DFT results

ScOBr (scandium oxybromide), lutetium-on-scandium substitution in a sheet, on 1 of 8 sublattice sites; HSE06; computed widest band gap in the vicinity of the Fermi level 4.860 eV; computed gap between the highest occupied and lowest unoccupied levels 4.860 eV